At the SevenNet-l3i5 (machine-learned potential) level, a neutral Ba-on-Zr antisite in cubic BaZrO3 in Pm-3m (35-atom cell, from the pure elements) shows an energy of formation of 9.0 eV.
At the r2SCAN level, a neutral vacant beryllium site (4-fold site) in hexagonal BaBe3O4 in P-62c (64-atom simulation cell, with respect to the elemental phases) (remark: doubtful: it includes the strain energy of another functional's geometry) shows an energy of formation of 8.7 eV.